Computed values

| crystal | symmetry | system | functional | remark | log10 of the vacancy-to-host-atom ratio at which half of the helium is trapped at 100 °C | log10 of the vacancy-to-host-atom ratio at which half of the helium is trapped at 400 °C | log10 of the vacancy-to-host-atom ratio at which half of the helium is trapped at 800 °C |
|---|---|---|---|---|---|---|---|
| tetragonal Ru2Al3 | I4/mmm | V_Ru–He complex | r2SCAN | not checked against measurements | -38.0 | -21.3 | -13.5 |
| cubic Mo3Al | Pm-3n | V_Mo–He complex | PBEsol on rescaled r2SCAN geometries | not checked against measurements | -46.9 | -26.1 | -16.4 |